Simulation summary

Ca2CuP in P21/m was studied in r²SCAN shifted to the HSE06 gap, where its calculated absorption onset energy minus bandgap equals 0.43 eV, its direct absorption onset at α = 10 μm⁻¹ equals 1.35 eV, its α at 589 nm (direct transitions only) equals 43 per μm and its ideal solar conversion efficiency of a 0.5 micron thick PV cell without phonon-assisted absorption equals 1.1 %.
Mo3W2Nb4 in P-3m1, no. 164 was studied in r²SCAN, where its volume equals 16.6 Å³/atom.